monoclinic hafnium oxide (space group P2$_1$/c, no. 14), S on the O site paired with Mg on the Hf site (SO–MgHf), charge +1, spin 1/2, on the O site with 3 Hf at a mean 2.08 Å, about C1 symmetry, nucleus: O with 3 Hf at 2.07 to 2.13 Å and 1 S at 2.36 Å, 2.36 Å from the atom with the most spin by r2SCAN on HSE06 geometries (remark: this charge is never the stable one; in a test radical the isotropic part was over 25% off the all-electron value) → ¹⁷O isotropic hyperfine coupling constant -17.5 MHz, ¹⁷O dipolar hyperfine coupling T (A∥ = a$_{iso}$ + 2T) -10.4 MHz
theta-alumina, interstitial H atom paired with a missing Al atom ($\mathrm{H_{i}}$–$\mathrm{v_{Al}}$), charge -1, spin 1/2, on the Al site with 4 O at a mean 1.77 Å, about Cs symmetry, nucleus: O with 4 Al at 1.80 to 2.02 Å, 2.61 Å from the atom with the most spin, mean of 2 alike by PBEsol on HSE06 geometries → ¹⁷O isotropic hyperfine coupling constant -4.95 MHz, ¹⁷O dipolar hyperfine coupling T (A∥ = a$_{iso}$ + 2T) -7.13 MHz, C$_Q$(¹⁷O) -0.90 MHz, net spin within the atom's Voronoi cell 0.041 electrons
cubic yttrium oxide (space group Ia$\bar{3}$, no. 206), missing Y atom paired with F on the O site (VY–FO), charge -1, spin 1/2, on the Y site with 6 O at a mean 2.28 Å, about C1 symmetry, nucleus: O with 4 Y at 2.27 to 2.37 Å, 2.76 Å from the atom with the most spin by r2SCAN on HSE06 geometries (remark: this charge is never the stable one; in a test radical the isotropic part was over 25% off the all-electron value) → ¹⁷O isotropic hyperfine coupling constant -9.39 MHz, ¹⁷O dipolar hyperfine coupling T (A∥ = a$_{iso}$ + 2T) -10.5 MHz
beta-Ga2O3 (space group C2/m), Fe on Ga's site next to Zn on Ga's site, charge -1, spin 5/2, on the Ga site with 4 O at a mean 1.84 Å and the Ga site with 6 O at a mean 2.00 Å, about C1 symmetry, nucleus: O with 3 Ga at 1.86 to 2.08 Å and 1 Fe at 2.07 Å, 2.07 Å from the atom with the most spin by PBEsol on HSE06 geometries → ¹⁷O isotropic hyperfine coupling constant -10.1 MHz, ¹⁷O dipolar hyperfine coupling T (A∥ = a$_{iso}$ + 2T) -3.00 MHz, C$_Q$(¹⁷O) -2.76 MHz, net spin within the atom's Voronoi cell 0.097 electrons
monoclinic zirconia (space group P2$_1$/c, no. 14), Hg on the Zr site (HgZr), charge -1, spin 1/2, about C1 symmetry, nucleus: O with 3 Zr at 2.15 to 2.24 Å and 1 Hg at 2.32 Å, 2.66 Å from the atom with the most spin by HSE06 (remark: this charge is never the stable one) → ¹⁷O isotropic hyperfine coupling constant -22.5 MHz, ¹⁷O dipolar hyperfine coupling T (A∥ = a$_{iso}$ + 2T) -17.0 MHz, C$_Q$(¹⁷O) -2.55 MHz, quadrupole asymmetry parameter 0.15, net spin within the atom's Voronoi cell 0.101 electrons, atomic s spin population ρ$_s$ (PAW sphere) 0.003 electrons
antiferrodistortive strontium titanate, Os on the Ti site (OsTi), charge 0, spin 1, about C1 symmetry, nucleus: O with 1 Os at 1.93 Å, 1 Ti at 2.04 Å and 2 Sr at 2.68 Å, 1.93 Å from the atom with the most spin by HSE06 (remark: some of the distortion may be the host's own) → ¹⁷O isotropic hyperfine coupling constant -4.69 MHz, ¹⁷O dipolar hyperfine coupling T (A∥ = a$_{iso}$ + 2T) 6.87 MHz, C$_Q$(¹⁷O) -3.42 MHz, quadrupole asymmetry parameter 0.02, net spin within the atom's Voronoi cell 0.172 electrons, atomic s spin population ρ$_s$ (PAW sphere) 0.002 electrons
ordered Hf$_{0.5}$Zr$_{0.5}$O$_2$ (space group Pc, no. 7), Ga on the Hf site paired with Al on the Hf site (GaHf–AlHf), polar orthorhombic phase, Hf and Zr in alternate (001) planes, charge -1, spin 1/2, about C1 symmetry, nucleus: O with 1 Ga at 1.90 Å, 1 Zr at 2.16 Å and 1 Hf at 2.22 Å, 2.91 Å from the atom with the most spin by r2SCAN on HSE06 geometries (remark: this charge is never the stable one; in a test radical the isotropic part was over 25% off the all-electron value) → ¹⁷O isotropic hyperfine coupling constant -6.37 MHz, ¹⁷O dipolar hyperfine coupling T (A∥ = a$_{iso}$ + 2T) -5.25 MHz